First-principles data

Formula & Space group & Case & Functional & Result \\
\hline
hexagonal Hg$_{2}$NBr & - & - & r2SCAN+rVV10 & field gradient Vzz (N) 0.67 ×10²¹ V/m²; field gradient's asymmetry (N) 0.00; quadrupole coupling size (N) 0.330 MHz; highest NQR line (N) 0.248 MHz \\
Y$_{2}$K$_{5}$Si$_{4}$O$_{13}$F & P2$_{1}$/m & - & DFT (r2SCAN) & nearest neighbours (Si–O) 1.60 Å; nearest neighbours (Y–O) 2.17 Å; nearest neighbours (Y–F) 2.44 Å; nearest neighbours (K–F) 2.65 Å; nearest neighbours (K–O) 2.73 Å \\
Co$_{3}$La$_{5}$ & P-1 & - & DFT (r2SCAN) & states at the Fermi level per eV per atom of its element (La 5d) 0.72; states at the Fermi level per eV per atom of its element (La 4f) 0.072; states at the Fermi level per eV per atom of its element (Co 3d) 0.48 \\
PrB$_{2}$O$_{4}$Cl & P-1 & - & DFT (r2SCAN) & mean Bader basin volume (Pr) 17.1 Å³; mean Bader basin volume (B) 1.5 Å³; mean Bader basin volume (O) 14.1 Å³; mean Bader basin volume (Cl) 28.9 Å³ \\
hcp Sm & P63/mmc & - & DFT (r2SCAN) & mean Bader basin volume (Sm) 34.8 Å³ \\
RuMgAs & P-62m & 99Ru Mössbauer parameters & DFT (r2SCAN) & isomer shift against Ru metal (Ru) -0.60 mm/s; quadrupole coupling (Ru) 0.57 mm/s; field gradient Vzz (Ru) 7.32 ×10²¹ V/m²; field gradient's asymmetry (Ru) 0.51 \\
MnCeKTe$_{3}$ & Cmcm & - & r2SCAN+rVV10 & electron density of states mass 19 m_e; effective density of conduction states at 300 K 2.1e+21 per cm³; distance to the next conduction band of its spin 0.00 eV; hole density of states mass 28 m_e; effective density of valence states at 300 K 3.7e+21 per cm³; distance to the next valence band of its spin 0.00 eV \\
Li$_{8}$SbS$_{6}$ & R-3 & - & DFT (r2SCAN) & magnetic moment 0.00 μB per atom \\
RuMgO$_{4}$ & Pnc2 & - & DFT (r2SCAN) & plasma frequency 0.91 eV; rms Fermi velocity 1.29 ×10⁵ m/s; resistivity times mean free path 82.4 ×10⁻¹⁶ Ω m²; lowest plasma frequency 0.78 eV; highest plasma frequency 1.03 eV; resistivity times mean free path along best axis 72.7 ×10⁻¹⁶ Ω m² \\
InLa$_{6}$Si$_{2}$ & Immm & - & DFT (r2SCAN) & volume 31.5 Å³ per atom \\
SnZn$_{5}$Y$_{6}$ & Cmmm & - & DFT (r2SCAN) & mean interband ε2 from 800 to 2500 nm 18 \\
TaMgN$_{2}$ & P4/mmm & - & DFT (r2SCAN) & volume 10.1 Å³ per atom \\
Ru$_{2}$NbHf & P4/mmm & - & DFT (r2SCAN) & magnetic moment 0.07 μB per atom \\
MnCmOTe$_{2}$ & C2/m & - & DFT (r2SCAN) & field gradient Vzz (O) 1.89 ×10²¹ V/m²; field gradient's asymmetry (O) 0.35; quadrupole coupling size (O) 1.17 MHz; highest NQR line (O) 0.344 MHz \\
AgRuLa$_{2}$C & P4/mmm & - & DFT (r2SCAN) & reflectance (450 nm) 43 %; reflectance (550 nm) 55 %; reflectance (633 nm) 60 %; reflectance (650 nm) 58 % \\
Sr2RhAl3 & P63/mmc & - & DFT (r2SCAN) & states at the Fermi level per eV per atom of its element (Sr 4d) 0.41; states at the Fermi level per eV per atom of its element (Rh 4d) 0.41; states at the Fermi level per eV per atom of its element (Al 3p) 0.48 \\